At the HSE06 on r2SCAN geometries level, an O atom (bonded to 1 In and 2 Zn; 3.89 Å from the defect) at an O vacancy holding one H (charge -1; as H on metal; the missing O was bonded to 1 Ga and 3 Zn; nearest metals Ga at 1.7 Å, Zn at 2.0 Å, Zn at 2.7 Å, Zn at 3.1 Å and Zn at 3.2 Å) in amorphous indium gallium zinc oxide with an atomic ratio of In:Ga:Zn = 1:3:6 (remark: such values missed their lab check; a learned potential made the glass; it may ionize in a larger cell; metals trap two of the electrons, and in HSE06 such forms are almost never as stable as charge +1) shows a nuclear quadrupole coupling constant C_Q of ¹⁷O of 4.85 MHz.

According to ωB97M-V//PBE0-D3(BJ), the gas-phase reaction Rh(EtCp)(C2H4)2 + NH3 → Rh(NH2)(C2H4)2 + EtCpH (remark: not checked against measurements; the saddle lies below the separated products; the barrier from the reactants' complex may be much higher) has a single-step enthalpy barrier at 298 K from separated reactants of 166.1 kJ mol⁻¹, a Gibbs free energy of activation at 298 K and 1 bar (one step, relative to separated reactants) of 212 kJ mol⁻¹, a Gibbs free energy of activation at 500 K and 1 bar (one step, relative to separated reactants) of 244 kJ mol⁻¹ and a Gibbs free energy of activation at 700 K and 1 bar (one step, relative to separated reactants) of 276 kJ mol⁻¹.

According to HSE06 on r2SCAN+rVV10 geometries, a free-standing (001) film of 6 cation layers cut from polar orthorhombic (Pca21) Hf0.5Zr0.5O2 (polar axis c, Hf and Zr in alternate planes, with 2 × (O replaced by 2 F) on each face per 26 Å² cell, faces named by its polarization as cut) (remark: not checked against measurements; the film left that phase as it relaxed, and what it became depends on the search) has an area-normalized excess energy ΔE/2A (average of both faces, relative to the crystal and free HF and H2O at 0 K) of -1.545 J m-2, an E_rel w.r.t. bulk monoclinic P21/c, HF(g) and H2O(g) at 0 K of -357.8 meV per cation and an E_vac(P+ face) − E_vac(P− face) of 0.00 eV.

According to B2GP-PLYP-D3(BJ)//ωB97X-D3(BJ), the gas-phase electron-impact dissociative ionization NiHBr + e⁻ → H⁺ + NiBr + 2e⁻ (remark: not checked against measurements) has a thermodynamic threshold (T = 0 K) of 15.36 eV.

At the RPBE//rev-vdW-DF2 level, Mo(CH3C(CH2)(CH3)N)((CH3)3CN) adsorbed on Mo/N-terminated β-Mo2N(001) (remark: the same calculation in rev-vdW-DF2 missed its lab check; the program warned about an electronic state) shows a formation energy relative to Mo(s), CH4(g), NH3(g) and H2(g) of 7.46 eV.

According to scalar-relativistic r2SCAN, a single gas-phase pair of neutral Mo and Tc atoms (different orbitals for different spins, lowest state found) has a ⟨S**2⟩ at r = 0.7 Å of 3.76, a ⟨S**2⟩ at r = 0.8 Å of 0.96, a ⟨S**2⟩ at r = 0.9 Å of 0.77, a ⟨S**2⟩ at r = 1 Å of 0.77, a ⟨S**2⟩ at r = 1.1 Å of 0.89 and a ⟨S**2⟩ at r = 1.2 Å of 0.96.

According to HSE06 (relaxed in HSE06), Cl_i in low-density a-InGaZnO4 (ρ = 5.53 g/cm³) (EF = E_CBM, with respect to ½Cl2, site geometry at charge -1: chloride ion, d(Cl–Zn) = 2.24 and 2.36 Å) (remark: a learned potential made the glass; not checked against measurements; one site in one model) has a charged-state formation energy (q = -1) of -1.31 eV.

According to dielectric-dependent range-separated hybrid r2SCAN, In on Sn's site beside a vacancy of S in free-standing monolayer 1T-SnS2 has a lowest-energy charge state for a mid-gap Fermi level of 1 e, a most positive stable charge state of 1 e and a most negative thermodynamically stable charge of -1 e.